Calculations on HfNi2Zn [P4/mmm] with HSE06 yield a formation energy of -0.3 eV per atom. With r2SCAN, we obtain for the palladium indium tin antimonide Pd4InSn2Sb [Pmm2] a volume of 19 Å^3/atom.